r²SCAN gives Y2TaPt4Si3 [P-4m2] (remark: metallic, and in good metals electrons carry most of the heat) a Pugh's ductility index (B/G) of 3.67, a longitudinal sound velocity of 4.53 km/s, a transverse speed of sound of 2.03 km/s, an average acoustic velocity of 2.29 km/s, a TD of 260 K and a glass limit of κ_lat of 0.70 W/(m·K). r²SCAN gives TlAlO2 [Fd-3m] a Pugh's ductility index (B/G) of 2.84, a longitudinal sound velocity of 4.78 km/s, a transverse speed of sound of 2.34 km/s, an average acoustic velocity of 2.63 km/s, a TD of 311 K and a glass limit of κ_lat of 0.83 W/(m·K). r²SCAN predicts that Y4HfRh5 [P4/mmm] (remark: metallic, and in good metals electrons carry most of the heat) has a Pugh's ductility index (B/G) of 3.51, a longitudinal sound velocity of 4.44 km/s, a transverse speed of sound of 2.01 km/s, an average acoustic velocity of 2.27 km/s, a TD of 252 K and a glass limit of κ_lat of 0.65 W/(m·K). r²SCAN predicts that HfRuIrGa [F-43m] has a Pugh's ductility index (B/G) of 2.00, a longitudinal sound velocity of 5.13 km/s, a transverse speed of sound of 2.81 km/s, an average acoustic velocity of 3.13 km/s, a TD of 376 K and a glass limit of κ_lat of 0.97 W/(m·K). r²SCAN predicts that Ca2MoO5 [C2] has a Pugh's ductility index (B/G) of 2.58, a longitudinal sound velocity of 5.86 km/s, a transverse speed of sound of 2.96 km/s, an average acoustic velocity of 3.32 km/s, a TD of 401 K and a glass limit of κ_lat of 1.1 W/(m·K). r2SCAN+U predicts that BaNiF6 [R-3m] has a Pugh's ductility index (B/G) of 2.33, a longitudinal sound velocity of 4.40 km/s, a transverse speed of sound of 2.30 km/s, an average acoustic velocity of 2.57 km/s, a TD of 322 K and a glass limit of κ_lat of 0.88 W/(m·K). r2SCAN+rVV10 gives Ca2LaAgSe4 [P2/m] a Pugh's ductility index (B/G) of 2.07, a longitudinal sound velocity of 4.29 km/s, a transverse speed of sound of 2.32 km/s, an average acoustic velocity of 2.59 km/s, a TD of 260 K and a glass limit of κ_lat of 0.57 W/(m·K). r²SCAN gives Ba2ScRhO6 [Fm-3m] a Pugh's ductility index (B/G) of 1.70, a longitudinal sound velocity of 6.63 km/s, a transverse speed of sound of 3.81 km/s, an average acoustic velocity of 4.23 km/s, a TD of 530 K and a glass limit of κ_lat of 1.4 W/(m·K). r2SCAN+U predicts that BaTm2NiO5 [Pnma] has a Pugh's ductility index (B/G) of 1.86, a longitudinal sound velocity of 5.45 km/s, a transverse speed of sound of 3.05 km/s, an average acoustic velocity of 3.40 km/s, a TD of 429 K and a glass limit of κ_lat of 1.2 W/(m·K). r²SCAN gives Y2ScPt4Ga3 [P-4m2] (remark: metallic, and in good metals electrons carry most of the heat) a Pugh's ductility index (B/G) of 4.54, a longitudinal sound velocity of 4.03 km/s, a transverse speed of sound of 1.66 km/s, an average acoustic velocity of 1.88 km/s, a TD of 210 K and a glass limit of κ_lat of 0.58 W/(m·K). r²SCAN predicts that LaIrPtGa2 [P4/nmm] (remark: metallic, and in good metals electrons carry most of the heat) has a Pugh's ductility index (B/G) of 3.41, a longitudinal sound velocity of 4.05 km/s, a transverse speed of sound of 1.86 km/s, an average acoustic velocity of 2.09 km/s, a TD of 233 K and a glass limit of κ_lat of 0.60 W/(m·K). r²SCAN gives Hf2IrIn [P4/mmm] (remark: metallic, and in good metals electrons carry most of the heat) a Pugh's ductility index (B/G) of 1.97, a longitudinal sound velocity of 4.07 km/s, a transverse speed of sound of 2.24 km/s, an average acoustic velocity of 2.50 km/s, a TD of 277 K and a glass limit of κ_lat of 0.66 W/(m·K). r²SCAN predicts that Cr2AlSi3 [P4mm] (remark: metallic, and in good metals electrons carry most of the heat) has a Pugh's ductility index (B/G) of 1.46, a longitudinal sound velocity of 8.58 km/s, a transverse speed of sound of 5.13 km/s, an average acoustic velocity of 5.68 km/s, a TD of 736 K and a glass limit of κ_lat of 2.0 W/(m·K). r²SCAN gives Sr3Cu3(PO4)4 [P21/c] a Pugh's ductility index (B/G) of 1.77, a longitudinal sound velocity of 5.59 km/s, a transverse speed of sound of 3.17 km/s, an average acoustic velocity of 3.52 km/s, a TD of 444 K and a glass limit of κ_lat of 1.2 W/(m·K). r²SCAN gives Ta5Mo4Fe [P4/mmm] (remark: metallic, and in good metals electrons carry most of the heat) a Pugh's ductility index (B/G) of 2.84, a longitudinal sound velocity of 4.98 km/s, a transverse speed of sound of 2.44 km/s, an average acoustic velocity of 2.74 km/s, a TD of 322 K and a glass limit of κ_lat of 0.85 W/(m·K). r²SCAN gives K2BiWO4(PO4) [Ibca] a Pugh's ductility index (B/G) of 2.76, a longitudinal sound velocity of 4.06 km/s, a transverse speed of sound of 2.01 km/s, an average acoustic velocity of 2.25 km/s, a TD of 262 K and a glass limit of κ_lat of 0.69 W/(m·K). r²SCAN gives LaMgB3O7 [Cmme] a Pugh's ductility index (B/G) of 1.59, a longitudinal sound velocity of 8.84 km/s, a transverse speed of sound of 5.17 km/s, an average acoustic velocity of 5.73 km/s, a TD of 816 K and a glass limit of κ_lat of 2.4 W/(m·K). r2SCAN+rVV10 gives BaSrGeSe4 [P21/m] a Pugh's ductility index (B/G) of 2.28, a longitudinal sound velocity of 3.31 km/s, a transverse speed of sound of 1.74 km/s, an average acoustic velocity of 1.95 km/s, a TD of 188 K and a glass limit of κ_lat of 0.40 W/(m·K). r²SCAN predicts that LiEuAs [Pnma] has a Pugh's ductility index (B/G) of 1.33, a longitudinal sound velocity of 3.83 km/s, a transverse speed of sound of 2.34 km/s, an average acoustic velocity of 2.59 km/s, a TD of 275 K and a glass limit of κ_lat of 0.61 W/(m·K). r²SCAN predicts that Sc4Pt2CuAu [R-3m] (remark: metallic, and in good metals electrons carry most of the heat) has a Pugh's ductility index (B/G) of 3.16, a longitudinal sound velocity of 4.32 km/s, a transverse speed of sound of 2.04 km/s, an average acoustic velocity of 2.29 km/s, a TD of 261 K and a glass limit of κ_lat of 0.68 W/(m·K). r²SCAN predicts that YAu4Zn3 [R-3m] (remark: metallic, and in good metals electrons carry most of the heat) has a Pugh's ductility index (B/G) of 3.90, a longitudinal sound velocity of 3.45 km/s, a transverse speed of sound of 1.51 km/s, an average acoustic velocity of 1.70 km/s, a TD of 193 K and a glass limit of κ_lat of 0.52 W/(m·K). r²SCAN predicts that Mg4AuSn3 [P4/mmm] (remark: metallic, and in good metals electrons carry most of the heat) has a Pugh's ductility index (B/G) of 4.59, a longitudinal sound velocity of 3.43 km/s, a transverse speed of sound of 1.41 km/s, an average acoustic velocity of 1.59 km/s, a TD of 169 K and a glass limit of κ_lat of 0.44 W/(m·K). r²SCAN gives Mn3Co4Ga [I4/mmm] (remark: metallic, and in good metals electrons carry most of the heat) a Pugh's ductility index (B/G) of 1.71, a longitudinal sound velocity of 6.42 km/s, a transverse speed of sound of 3.68 km/s, an average acoustic velocity of 4.09 km/s, a TD of 540 K and a glass limit of κ_lat of 1.5 W/(m·K). r²SCAN gives CrNi6Sb [P4/mmm] (remark: metallic, and in good metals electrons carry most of the heat) a Pugh's ductility index (B/G) of 2.23, a longitudinal sound velocity of 5.78 km/s, a transverse speed of sound of 3.06 km/s, an average acoustic velocity of 3.42 km/s, a TD of 448 K and a glass limit of κ_lat of 1.3 W/(m·K).